Computed values

InAl3P4 [P-43m], Pd on In's site, an ordered alloy | r2SCAN (remark: this charge state isn't settled) | Q_Bader(Pd), q = +1 0.01 e | Q_Bader(Pd), q = 0 0.05 e | Q_Bader(Pd), q = -1 -0.01 e